Q: What does PBEsol on HSE06 geometries give for Mn(Ga) in alpha-gallium nitride (charge -1, spin 5/2, about C3v symmetry, nucleus: Mn with 4 N at 2.07 to 2.08 Å, part of the defect and with the most spin) (remark: not checked against measurements)?
A: The ⁵⁵Mn quadrupole coupling constant CQ is 0.69 MHz.